Computed values

low-density non-crystalline InGaZnO$_4$ (mass density 5.53 g/cm³), O atom (bonded to 3 In; 3.18 Å from the defect) at an O vacancy (charge 0; the missing O was bonded to 1 In, 1 Ga and 1 Zn; nearest metals Zn at 1.4 Å, Ga at 1.7 Å, In at 1.9 Å, Zn at 2.8 Å and Zn at 3.4 Å) | LAK on r2SCAN geometries (remark: such values missed their lab check; a learned potential made the glass) | ¹⁷O quadrupolar coupling constant C_Q: 3.79 MHz
amorphous form of Ga$_2$O$_3$, O atom (bonded to 3 Ga; 3.57 Å from the defect) at interstitial H (charge -1; as H on metal; nearest metals Ga at 1.5 Å, Ga at 1.9 Å, Ga at 2.9 Å, Ga at 3.2 Å and Ga at 3.3 Å) | LAK on r2SCAN geometries (remark: such values missed their lab check; a learned potential made the glass; usually not the lowest form at this charge) | ¹⁷O quadrupolar coupling constant C_Q: 4.65 MHz